First-principles data

compound & system & functional & remark & result \\
\hline
amorphous gallium-zinc oxide (1:2 Ga:Zn) & O atom (bonded to 1 Ga and 2 Zn at 1.83 to 1.96 Å) (the higher in coupling of 2 such), undefected host, quenched structure no. 7 & LAK on r2SCAN geometries & such values missed their lab check; a learned potential made the glass & oxygen-17 quadrupolar coupling C_Q 4.40 MHz \\
amorphous Ga-Zn oxide (Ga:Zn = 2:1) & O atom (bonded to 2 Ga and 2 Zn; to 1 Ga and 2 Zn without the defect; 3.99 Å from the defect) at interstitial H (charge +1; as a hydroxyl; nearest metals Ga at 2.5 Å, Zn at 2.6 Å, Ga at 3.2 Å, Zn at 3.3 Å and Ga at 3.3 Å) & r2SCAN & such values missed their lab check; a learned potential made the glass; includes a lasting rearrangement of the glass & oxygen-17 quadrupolar coupling C_Q 3.13 MHz; η (EFG) 0.78 \\
amorphous multicomponent oxide with In, Ga and Zn cations in a mole ratio of 2:1:3 & O atom (bonded to 1 In and 3 Zn at 1.94 to 2.13 Å), undefected host, quenched structure no. 6 & r2SCAN with semicore states & such values missed their lab check; a learned potential made the glass & oxygen-17 quadrupolar coupling C_Q 1.50 MHz \\
amorphous gallium-zinc oxide (5:1 Ga:Zn) & O atom (bonded to 2 Ga and 1 Zn; 2.65 Å from the defect) at interstitial H (charge -1; as a hydroxyl; nearest metals Zn at 2.5 Å, Ga at 2.5 Å, Zn at 2.6 Å, Ga at 2.8 Å and Ga at 3.0 Å) & HSE06 on r2SCAN geometries & such values missed their lab check; a learned potential made the glass; metals trap two of the electrons & oxygen-17 quadrupolar coupling C_Q 5.69 MHz \\
amorphous indium-gallium oxide (1:1 In:Ga) & O atom (bonded to 2 In and 1 Ga; 2.65 Å from the defect) at an O vacancy holding one H (charge +1; as H on metal; the missing O was bonded to 2 In and 2 Ga; nearest metals Ga at 1.6 Å, In at 2.2 Å, In at 2.3 Å, Ga at 2.6 Å and Ga at 3.6 Å) & r2SCAN & such values missed their lab check; a learned potential made the glass & oxygen-17 quadrupolar coupling C_Q 3.85 MHz; η (EFG) 0.69 \\
amorphous gallium-zinc oxide (1:5 Ga:Zn) & O atom (bonded to 1 Ga and 3 Zn; 3.49 Å from the defect) at interstitial H (charge -1; as H on metal; nearest metals Zn at 1.7 Å, Zn at 2.0 Å, Zn at 2.4 Å, Zn at 2.5 Å and Zn at 2.9 Å) & r2SCAN & such values missed their lab check; a learned potential made the glass; usually not the lowest form at this charge & oxygen-17 quadrupolar coupling C_Q -3.13 MHz; η (EFG) 0.61 \\
amorphous In-Ga oxide (In:Ga = 1:5) & O atom (bonded to 1 In and 2 Ga; 2.82 Å from the defect) at an O vacancy (charge +2; the missing O was bonded to 1 In and 2 Ga; nearest metals Ga at 2.5 Å, In at 2.7 Å, In at 3.4 Å, Ga at 3.6 Å and Ga at 3.7 Å) & r2SCAN & such values missed their lab check; a learned potential made the glass; includes a lasting rearrangement of the glass & oxygen-17 quadrupolar coupling C_Q 5.20 MHz; η (EFG) 0.66 \\
amorphous multicomponent oxide with In, Ga and Zn cations in a mole ratio of 5:1:6 & O atom (neighbours Ga at 1.86 Å (which has 3 O), Zn at 1.96 Å (4 O), Zn at 2.02 Å (5 O), Zn at 2.03 Å (5 O); 2.9 Å from the defect) at an O vacancy (charge 0; the missing O was bonded to 1 In, 1 Ga and 2 Zn; nearest metals Ga at 1.4 Å, Zn at 1.6 Å, Zn at 1.7 Å, In at 2.7 Å and Zn at 3.3 Å) & LAK on r2SCAN geometries & such values missed their lab check; a learned potential made the glass & oxygen-17 quadrupolar coupling C_Q -2.83 MHz; η (EFG) 0.76 \\
amorphous multicomponent oxide with In, Ga and Zn cations in a mole ratio of 1:1:2 & O atom (bonded to 1 In, 2 Ga and 1 Zn; 3.21 Å from the defect) at an O vacancy (charge 0; the missing O was bonded to 1 In and 2 Zn; nearest metals Zn at 1.6 Å, Zn at 1.6 Å, In at 2.1 Å, Zn at 2.8 Å and In at 3.0 Å) & HSE06 on r2SCAN geometries & such values missed their lab check; a learned potential made the glass & oxygen-17 quadrupolar coupling C_Q 2.06 MHz \\
amorphous indium-gallium oxide (1:2 In:Ga) & O atom (bonded to 2 In and 2 Ga; 2.13 Å from the defect) at an O vacancy with one H 3.6 Å away (charge -1; as H on metal; the missing O was bonded to 1 In and 2 Ga; the metals nearest to the vacant site are In at 1.5 Å, Ga at 1.7 Å, In at 2.5 Å, Ga at 3.0 Å and Ga at 3.3 Å) & LAK on r2SCAN geometries & such values missed their lab check; a learned potential made the glass; metals trap two of the electrons, and in HSE06 such forms are almost never as stable as charge +1 & oxygen-17 quadrupolar coupling C_Q 1.18 MHz \\
amorphous multicomponent oxide with In, Ga and Zn cations in a mole ratio of 1:3:6 & O atom (bonded to 2 Ga and 1 Zn at 1.83 to 1.93 Å), undefected host, quenched structure no. 5 & r2SCAN with semicore states & such values missed their lab check; a learned potential made the glass & oxygen-17 quadrupolar coupling C_Q 4.75 MHz \\
amorphous InGaZnO4 cooled from the melt at 3 K/ps & O atom (bonded to 1 In and 2 Ga at 1.84 to 2.05 Å), undefected host, quenched structure no. 6 & r2SCAN with semicore states & such values missed their lab check; a learned potential made the glass & oxygen-17 quadrupolar coupling C_Q 5.48 MHz \\
amorphous indium-zinc oxide (5:1 In:Zn) & O atom (bonded to 2 In and 1 Zn; 3.30 Å from the defect) at interstitial H (charge -1; as H on metal; nearest metals In at 1.9 Å, In at 2.0 Å, In at 2.8 Å, Zn at 3.0 Å and In at 3.2 Å) & HSE06 on r2SCAN geometries & such values missed their lab check; a learned potential made the glass; usually not the lowest form at this charge; includes a lasting rearrangement of the glass & oxygen-17 quadrupolar coupling C_Q 6.63 MHz \\
In2O3 (amorphous) & O atom (bonded to 4 In; 3.78 Å from the defect) at two interstitial H from a split H2 (charge 0; as one H on metal and a hydroxyl; the metals nearest to either H are In at 1.7 Å, In at 2.7 Å, In at 2.8 Å, In at 2.9 Å and In at 3.2 Å) & r2SCAN & such values missed their lab check; a learned potential made the glass; includes a lasting rearrangement of the glass & oxygen-17 quadrupolar coupling C_Q 1.21 MHz; η (EFG) 0.05 \\
amorphous indium-gallium oxide (3:1 In:Ga) & O atom (bonded to 3 In; to 4 In without the defect; 3.99 Å from the defect) at interstitial H (charge -1; as a hydroxyl; nearest metals In at 2.5 Å, In at 2.5 Å, In at 2.6 Å, In at 2.8 Å and In at 3.2 Å) & HSE06 on r2SCAN geometries & such values missed their lab check; a learned potential made the glass; metals trap two of the electrons, and in HSE06 such forms are almost never as stable as charge +1; includes a lasting rearrangement of the glass & oxygen-17 quadrupolar coupling C_Q -2.25 MHz \\
amorphous indium-zinc oxide (1:3 In:Zn) & O atom (bonded to 1 In and 2 Zn; to 2 In and 2 Zn without the defect; 3.93 Å from the defect) at an O vacancy holding one H (charge -1; as H on metal; the missing O was bonded to 1 In and 3 Zn; nearest metals Zn at 1.3 Å, In at 2.0 Å, Zn at 2.1 Å, Zn at 2.3 Å and Zn at 3.1 Å) & r2SCAN & such values missed their lab check; a learned potential made the glass; it may ionize in a larger cell; metals trap two of the electrons, and in HSE06 such forms are almost never as stable as charge +1 & oxygen-17 quadrupolar coupling C_Q 3.52 MHz; η (EFG) 0.54 \\